Calculated properties

When Au2AgSb2Sn in P-4m2 is calculated with HSE06, the computed energy gap is 0.00 eV.
When VMnAl2 in F-43m (-1% uniaxial strain along [110]) is calculated with HISS, the computed lowest direct bandgap is 0.491 eV, the total energy per atom referenced to zero strain is -3.625 meV atom⁻¹ and the uniaxial stress (tension positive) is 3.378 GPa.